crystal	symmetry	theory	ΔE_mix vs. R3 CaMgP2Se6 and R3 CaMgP2Te6 [meV per atom]
MgCaP2Te3Se3	P1	r2SCAN+D3(BJ)	8.876